Calculated properties

U3Ru2NiAl3 (P31m), neutral U interstitial, 27-atom cell by DFT (PBEsol) → largest shift of a host atom 0.765 Å
AlGa2N3 (P31m), point defect Al_i⁰, cell size N_atoms = 36 by r2SCAN meta-GGA → largest shift of a host atom 0.594 Å
Zr6CoAs2 (P31m), neutral Zr interstitial, 27-atom cell by r2SCAN meta-GGA → largest shift of a host atom 1.362 Å
CdZnS2 (P-4m2), neutral O interstitial, 32-atom cell by r2SCAN meta-GGA → largest shift of a host atom 0.688 Å
Nb3S8W (Cm), point defect B_i⁰, cell size N_atoms = 36 by rVV10 → largest shift of a host atom 0.156 Å
AgCu8NiPt2 (P2/m), point defect C_i⁰, cell size N_atoms = 24 by r2SCAN meta-GGA → largest shift of a host atom 0.161 Å
MnRh2Zr (P4/mmm), point defect B_i⁰, cell size N_atoms = 32 by r2SCAN meta-GGA (remark: not the ground state) → largest shift of a host atom 0.345 Å
PtPbAsO6 (P312), neutral Cu interstitial, 27-atom cell by r2SCAN meta-GGA → largest shift of a host atom 0.187 Å
Al2As5GaIn2 (Imm2), point defect Li_i⁰, cell size N_atoms = 30 by r2SCAN meta-GGA → largest shift of a host atom 0.085 Å
ordered PbSe0.8Te0.2 (I4/mmm), point defect He_i⁰, cell size N_atoms = 30 by r2SCAN meta-GGA → largest shift of a host atom 0.192 Å
C2Ge3 (Imm2), point defect H_i⁰, cell size N_atoms = 30 by r2SCAN meta-GGA → largest shift of a host atom 0.482 Å
Sr3Pt8Zn (Cm), neutral Pt vacancy (site 1 of 4), 36-atom cell by r2SCAN meta-GGA (remark: doubtful: a reported test of magnetic order or of stability may not show what is said of it) → largest shift of a host atom 0.765 Å
ScPdIn5 (P4/mmm), neutral O interstitial, 28-atom cell by r2SCAN meta-GGA → largest shift of a host atom 0.256 Å
tetragonal BaTiO3 (P4mm), neutral O vacancy (next to 1 Ti), 30-atom cell by DFT (PBEsol) (remark: doubtful: the cells may differ in a second way, such as a distortion that only some of them made, so their differences needn't come from the stated change) → largest shift of a host atom 0.311 Å
HfCo2NiSi5 (P3m1), neutral N interstitial, 36-atom cell by r2SCAN meta-GGA → largest shift of a host atom 0.442 Å
La6O12Zr (R-3), point defect O_i⁰, cell size N_atoms = 38 by r2SCAN meta-GGA → largest shift of a host atom 0.259 Å
Fe4Ni8Y (C2/m), point defect O_i⁰, cell size N_atoms = 26 by r2SCAN meta-GGA → largest shift of a host atom 0.506 Å
HgTe6Zn5 (P3m1), point defect Zn_i⁰, cell size N_atoms = 36 by r2SCAN meta-GGA (remark: doubtful: a label or description may not fit the structure that was computed) → largest shift of a host atom 2.769 Å
MoNbS6W (P3m1), point defect S_i⁰, cell size N_atoms = 36 by r²SCAN+D3(BJ) → largest shift of a host atom 0.560 Å
CsHgRbSn (Amm2), point defect Hg_i⁰, cell size N_atoms = 32 by r2SCAN meta-GGA → largest shift of a host atom 1.445 Å
Ag3S8Ti3 (R-3m), point defect Xe_i⁰, cell size N_atoms = 28 by r2SCAN meta-GGA → largest shift of a host atom 3.144 Å
MgRh3B (Amm2), neutral B interstitial, 30-atom cell by r2SCAN meta-GGA → largest shift of a host atom 0.293 Å
ordered Ta0.5Nb0.5P (Pc), point defect Nb_i⁰, cell size N_atoms = 32 by r2SCAN meta-GGA (remark: doubtful: a label or description may not fit the structure that was computed) → largest shift of a host atom 2.262 Å
Mo3Nb5 (P4/mmm), point defect C_i⁰, cell size N_atoms = 32 by r2SCAN meta-GGA → largest shift of a host atom 0.313 Å
Y8GeAs4S3 (R-3m), neutral B interstitial, 32-atom cell by r2SCAN meta-GGA → largest shift of a host atom 0.276 Å
La2NiTiO6 (R-3), neutral O vacancy, 30-atom cell by r2SCAN meta-GGA (remark: not the ground state) → largest shift of a host atom 0.303 Å
Y3PdIn5 (P31m), neutral Pd interstitial, 27-atom cell by r2SCAN meta-GGA → largest shift of a host atom 2.575 Å
Ge2Ni (Fm-3m), point defect C_i⁰, cell size N_atoms = 24 by r2SCAN meta-GGA → largest shift of a host atom 0.578 Å
ordered Mg7In0.5Ga0.5 (P4/mmm), point defect N_i⁰, cell size N_atoms = 64 by r2SCAN meta-GGA → largest shift of a host atom 0.124 Å
SSb5Sr8 (I-4), point defect Sr_i⁰, cell size N_atoms = 28 by r2SCAN meta-GGA → largest shift of a host atom 0.450 Å
Al2Fe3Ti (P4/mmm), point defect C_i⁰, cell size N_atoms = 24 by DFT (PBEsol) → largest shift of a host atom 0.228 Å
CrFe3Ta4 (P4/mmm), point defect C_i⁰, cell size N_atoms = 32 by r2SCAN meta-GGA → largest shift of a host atom 0.325 Å